DFT results

the aqueous [Cu(C3H3NS)(H2O)3]⁺ ion (distorted tetrahedral, singlet, ligand bound by 1 ring N; ligand, in any protonation state: thiazole) was studied in ωB97M-V/SMD//B3LYP-D4 with no outer waters, where its Cu–ligand Wiberg bond order (ring N donor) equals 0.22, its lowest Cu–OH2 Wiberg bond index equals 0.07 and its Cu–H₂O Wiberg bond order (highest value) equals 0.10. aqueous [Cu(C2H3N3)(H2O)5]²⁺ (octahedral, doublet, ligand bound by 1 ring N, protonated at ring N; ligand, in any protonation state: 1,2,3-triazole) was studied in ωB97M-V/SMD//B3LYP-D4 with no outer waters, where its Cu–ligand Wiberg bond order (ring N donor) equals 0.26, its lowest Cu–OH2 Wiberg bond index equals 0.07 and its Cu–H₂O Wiberg bond order (highest value) equals 0.18. the aqueous [Cu(C3H4N2)(H2O)3]⁺ ion (roughly seesaw, singlet, ligand bound by 1 ring N, protonated at ring N; ligand, in any protonation state: pyrazole) was studied in ωB97M-V/SMD//B3LYP-D4 with no outer waters, where its Cu–ligand Wiberg bond order (ring N donor) equals 0.26, its lowest Cu–OH2 Wiberg bond index equals 0.04 and its Cu–H₂O Wiberg bond order (highest value) equals 0.15. [Cu(C2H4N4)(OH)] in aqueous solution (linear, singlet, ligand bound by 1 ring N, protonated at ring N; ligand, in any protonation state: 3-amino-1,2,4-triazole) was studied in ωB97M-V/SMD//B3LYP-D4 with no outer waters, where its Cu–ligand Wiberg bond order (ring N donor) equals 0.28 and its copper–hydroxo Wiberg bond order (WBO) equals 0.30. [Cu(C2H4N4)(H2O)5]²⁺(aq) (octahedral, doublet, ligand bound by 1 ring N, protonated at ring N; ligand, in any protonation state: 3-amino-1,2,4-triazole) was studied in ωB97M-V/SMD//B3LYP-D4 with no outer waters, where its Cu–ligand Wiberg bond order (ring N donor) equals 0.28, its lowest Cu–OH2 Wiberg bond index equals 0.06 and its Cu–H₂O Wiberg bond order (highest value) equals 0.17.